Simulation summary

According to r2SCAN+U, AlCrO2 (#166) has a density of 4.39 g/cm³, a formation energy with respect to competing phases of 165 meV per atom and a Fermi-level density of states of 0.08 per eV per atom.
At the r²SCAN level, Fe3Cr3S8 (#166) shows a density of 3.93 g/cm³, a formation energy with respect to competing phases of 8 meV per atom, an energy of cohesion of 4.26 eV/atom and a Fermi-level density of states of 0.59 per eV per atom.
At the r2SCAN+U level, copper chromate (#129) shows a density of 3.15 g/cm³.
At the GGA-PBE level, TiVSb (#164) shows a density of 7.02 g/cm³, an energy of cohesion of 4.64 eV/atom and a Fermi-level density of states of 0.88 per eV per atom.